Calculated properties

With ωB97M-V/SMD//B3LYP-D4, we obtain for the aqueous cleavage of the Si-N bond of Si(NH2)(OH)2-N(SiH3)2 (a cluster model of silicon nitride) by two HF (3 further explicit waters, etchant at 1 mol/L, its parts already together, associative path) (remark: this method missed its lab check) an electronic energy of the reactant complex relative to the separated reactants of -80.3 kJ/mol, an electronic energy of the first transition state relative to the separated reactants (Si-F forms) of -61.5 kJ/mol, an electronic energy of the first intermediate relative to the separated reactants (adduct) of -108.9 kJ/mol, an electronic energy of the second transition state relative to the separated reactants (Si-F forms and H transfer) of -80.9 kJ/mol, an electronic energy of the second intermediate relative to the separated reactants (adduct) of -106.4 kJ/mol and an electronic energy of the third transition state relative to the separated reactants (2 H transfers) of -96.2 kJ/mol.